| compound | space group | case | method | remark | result |
|---|---|---|---|---|---|
| non-crystalline HfO2 with 6.7 surface OH groups per square nanometer | - | reaction O-H* + HfCp2Me2 → O-Hf(C5H5)Me2* + CpH (HfCp2Me2 = bis(cyclopentadienyl)dimethylhafnium) at a full inhibitor layer of acetic acid (bound by AcOH + OH* → C2H3O2* + H2O; 6.7 per nm²), less one molecule per cell,, 1.19 nm² supercell, gas pressure 10 Pa | transition-state theory on ωB97M-V//r²SCAN+rVV10 | not checked against measurements; a surface atom is drawn up, over an unknown barrier; from a constrained structure, not a true saddle; one patch of a glass that a learned potential made; with estimated vibrations | log10(r_net / s⁻¹) per site at 150 °C, competing reactions neglected -23.6; log10(r_net / s⁻¹) per site at 250 °C, competing reactions neglected -19.6; log10(r_net / s⁻¹) per site at 350 °C, competing reactions neglected -16.9 |
| [HfF5(OH)]²⁻ + HF ⇌ [HfF6]²⁻ + H2O in water | - | - | ωB97M-V/SMD//B3LYP-D4 with no outer waters | not checked against measurements, and ωB97M-V/SMD's mean absolute error on binding constants is 8.1 log units | decadic logarithm of K_eq at 25 °C 11.5; ΔG° of reaction at 25 °C -65.6 kJ mol⁻¹ |
| monoclinic As2Se3 | #14 | In dopant on an As site (In_As), Wyckoff 4e, CN = 3 (Se), ⟨d⟩ = 2.42 Å, best-case growth for incorporation, μ − μ(element) = -1.33 eV for In and 0 eV for As | r²SCAN+rVV10 with HSE06 band edges | not checked against measurements | formation energy at the VBM for charge state 0 0.77 eV; formation energy ΔE_f with the Fermi level at the center of the bandgap 0.77 eV |
| β-Si3N4(0001) with 6.0 OH and 6.0 NH per nm², carrying the product of O-H* + Ru(tmm)(CO)3 → O-Ru(CO)3(tmm·H)* | - | H2 adsorbed, lateral cell area: 1.50 nm² | optB88-vdW//r²SCAN+rVV10 | not checked against measurements; the slab has a lower form | adsorption energy for molecular (undissociated) adsorption, negative if favorable -0.10 eV |
| Si0.5Ge0.5(100)-p(2×2) (clean, asymmetric-dimer model) | - | C atom (bonded to H and 2 C; one of 3 alike) of intact adsorbed pyridine, 0.82 nm⁻² coverage | r²SCAN on r²SCAN+rVV10 geometries | one random arrangement of the alloy; less sure, as electrons probably drifted into a level that the hole pulls down | Q_Bader of C (final state, incl. core-hole charge) -1.22 e; change in adsorbate Bader electron population from the ground state to the core-hole state (overestimates electron transfer) 0.47 |
| Pt(111) with 3.7 F per nm² on its terrace | - | etch step *PtF3 + *F → PtF4(g) (the Pt is an adatom, and takes F from the terrace), 1.07 nm² cell | r²SCAN+rVV10 | its electronic state is in doubt; the open-shell product is less sure | ΔE_ZPE for the reaction to the separated products -0.01 eV |
| GaN | - | interstitial Na atom (Na_i), chemical potentials referenced to the elemental phases | rev-vdW-DF2 with HSE06 band edges | a lower state may be missing; not checked against measurements | formation energy ΔE_f with the Fermi level at the center of the bandgap 3.02 eV; stable charge state q at midgap E_F 1 e |
| hydroxylated (101) surface of α-cristobalite SiO2, 4.9 OH nm⁻², all single silanols | - | reaction O-H* + VOCl3 → O-VOCl2* + HCl (first ligand exchange), 1.63 nm² slab cell | r²SCAN+rVV10 | - | TS distance between the H and Cl atoms that become bonded 1.80 Å; TS distance between the V and O atoms that become bonded 1.92 Å; TS bond length of the O–H bond that is cleaved 1.04 Å; TS bond length of the V–Cl bond that is cleaved 2.85 Å; lower bound on ν_imag at the transition state 65 1/cm |
| elementary step CNH* → NH* + C* on the Ru/Si-terminated (110) surface of RuSi in the CsCl structure | - | - | RPBE//rev-vdW-DF2 | not checked against measurements | Δ_rE for separately adsorbed species 0.83 eV |
| amorphous Ga-Zn oxide (Ga:Zn = 2:1) | - | random atom, defect-free | LAK ΔSCF on r²SCAN geometries | not checked against measurements; a learned potential made the glass | highest of 16 site-resolved oxygen 1s binding-energy shifts, with the oxygen mean in the defect-free film taken as zero 0.55 eV; 1-standard-deviation spread of the O 1s XPS chemical shift over 16 sites 0.40 eV; O 1s XPS binding energy shift from the oxygen average of the defect-free film, mean of the 8 sites coordinated to 2 Ga and 1 Zn -0.14 eV; O 1s XPS binding energy shift from the oxygen average of the defect-free film, mean of the 3 sites coordinated to 1 Ga and 2 Zn -0.47 eV; ΔE_B(Zn 2p) relative to the Zn average in the defect-free film (mean of 4 sites) -0.05 eV; Zn 2p core-level binding energy shift relative to the Zn average in the defect-free film (minimum over 4 sites) -0.18 eV |
| amorphous-phase InGaZnO4 | - | Zn atom (neighbours O at 1.90, 1.91 and 2.03 Å; H at 1.80 Å; nearest metal Ga at 3.07 Å; 1.8 Å from the defect) at an O vacancy holding one H (charge +1; as H on metal; the missing O was bonded to 1 In, 1 Ga and 1 Zn; nearest metals Zn at 1.9 Å, Ga at 2.0 Å, In at 2.2 Å, Ga at 2.6 Å and Ga at 2.9 Å) | HSE06 on r²SCAN geometries | such values missed their lab check; a learned potential made the glass | ⁶⁷Zn quadrupole coupling C_Q (eQV_zz/h) 19.6 MHz; η_Q 0.87 |
| GaAs | - | As vacancy (V_As), charge 0, spin 1/2, about Cs symmetry, nucleus: As with 4 Ga at 2.45 to 2.46 Å, 6.28 Å from the atom with the most spin, mean of 2 alike | r²SCAN on HSE06 geometries | this charge is never the stable one; rough, as it's sensitive to the k-mesh | C_Q(⁷⁵As) 7.57 MHz |
| amorphous In-Zn oxide (In:Zn = 1:3) | - | Zn atom (bonded to 4 O; 3.90 Å from the defect) at interstitial H (charge +1; as a hydroxyl; nearest metals Zn at 2.3 Å, In at 2.7 Å, Zn at 2.7 Å, Zn at 2.8 Å and In at 2.8 Å) | r²SCAN | such values missed their lab check; a learned potential made the glass | ⁶⁷Zn quadrupole coupling C_Q (eQV_zz/h) -16.3 MHz; η_Q 0.76 |
| Rh | #225 | free-standing 1.1 nm thick (111) film, 5-atomic-layer-thick film | PBEsol on rescaled r²SCAN geometries | functionals differ widely on its moments | density of states at the Fermi level 1.56 states/(eV atom) |
| bixbyite In2O3 | - | interstitial Mg atom (Mg_i), in the lowest-energy configuration along its migration path | GGA-PBEsol | not checked against measurements | relaxation volume ΔV_rel of the +2 charge state, Fermi energy at the valence band edge 8.0 Å3; Ω_rel for q = +2 with E_F at the conduction-band minimum 18.6 Å3 |
| dissociative electron attachment to gas-phase SiHF2I yielding SiHF2⁻ + I | - | - | B2GP-PLYP-D3(BJ)//ωB97X-D3(BJ) | not checked against measurements | thermochemical onset at 0 K 1.71 eV |